First-principles data

Crystal & Symmetry & Method & Result \\
\hline
Ba2YTiO6 & Fm-3m, No. 225 & r²SCAN & nearest-neighbour bond length d(Ti–O) 1.96 Å; nearest-neighbour bond length d(Y–O) 2.23 Å; nearest-neighbour bond length d(Ba–O) 2.97 Å \\
Ra2SrReO6 & R-3 & r²SCAN & zz component of the Ra electric-field-gradient tensor in its principal axis system -2.48 ×10²¹ V/m²; asymmetry parameter η of the Ra EFG tensor 0.00; zz component of the Sr electric-field-gradient tensor in its principal axis system 0.32 ×10²¹ V/m²; asymmetry parameter η of the Sr EFG tensor 0.00; magnitude of C_Q(Sr) 2.35 MHz; frequency of the uppermost Sr NQR line 0.392 MHz \\
La4SbAs2S & Imma & r2SCAN+rVV10 & band center ε_5p − E_F of occupied Sb states -2.20 eV; number of 4s electrons per arsenic atom in filled states 1.5; band center ε_4s − E_F of occupied As states -10.41 eV; number of 4p electrons per arsenic atom in filled states 3.8; band center ε_4p − E_F of occupied As states -2.44 eV; number of 3p electrons per sulfur atom in filled states 4.7 \\
BaMg4Ag4 & I4/m, No. 87 & r²SCAN & volume-normalised absorption cross-section of a small spherical particle in water over 400–700 nm 28 μm²/μm³; volume-normalised absorption cross-section of a small spherical particle in water over 700–1350 nm 3.8 μm²/μm³ \\